Simulation summary

Calculations on cubic Tl2AgRhCl6 [Fm-3m] with HSE06 hybrid DFT yield an effective mass of electrons of 0.42 m₀. With DFT (PBEsol), we obtain for tetragonal Mn2FePtCo2 [P4mm] a volume of 12.1 Å³ per atom. Calculations on tetragonal Y2PdZn [P4/mmm] with HSE06 hybrid DFT (remark: without LO-TO splitting) yield a highest-frequency Γ mode without LO–TO splitting of 174 cm-1. Calculations on monoclinic ZrSeTe [C2/m] with rVV10 yield a bulk modulus B_0 of 30 GPa. With TASK, we obtain for Cd2BiSbO6 [R-3] (on the lattice of Zn2BiSbO6) a computed electronic band gap of 3.13 eV. Calculations on cubic Sr2AgSb [Fm-3m] with WC yield a v_L (polycrystal) of 3.582 km/s, a polycrystalline transverse sound velocity of 2.109 km/s and a Debye temperature Θ_D from the average sound velocity of 224.0 K. Calculations on monoclinic C6H8Cl2N2Pd [P2/c] (under biaxial strain of +2% in the (010) plane, other dimensions fixed) with rVV10 yield an effective mass of electrons of 1.70 m₀. With DFT (PBEsol), we obtain for monoclinic Hf5Au [C2/m] an E_f of -0.15 eV/atom.